Simulation summary

Task: estimate the r2SCAN meta-GGA result for the (101) surface of ThNi₅Si₃ (thorium nickel silicide) in Pnma (NM calculation).
Answer: work function Φ 3.55 eV

Task: estimate the r2SCAN+rVV10 result for the (210) surface of Ho3TlC in Pm-3m.
Answer: work function Φ 3.12 eV